{"formula": "Fe2BrF5", "sg": "Amm2", "xc": "r²SCAN+U", "magnetization M [μ_B/atom]": 0.00}
{"formula": "half-Heusler NiZrSi", "xc": "r²SCAN", "volume per atom [Å^3/atom]": 16.2}
{"formula": "FeBaBO4", "sg": "P312", "xc": "r²SCAN+U", "volume per atom [Å^3/atom]": 13.4}
{"formula": "Ru4TaLaGe3", "sg": "I4mm", "xc": "r²SCAN", "E_form [eV per atom]": -0.61}
{"formula": "K2Pt2Zn", "sg": "Ibam", "xc": "GGA-PBE", "magnetization M [μ_B/atom]": 0.00}
{"formula": "CaGe2F6", "sg": "P42/m", "xc": "GGA-PBE", "energy above the convex hull of competing phases [meV per atom]": 15}
{"formula": "ZnCs2Cl2F2", "sg": "I4/mmm", "xc": "r²SCAN+rVV10", "computed bandgap [eV]": 4.75}
{"formula": "SnMn4Te5", "sg": "I4/mmm", "xc": "r²SCAN+rVV10", "computed bandgap [eV]": 0.00}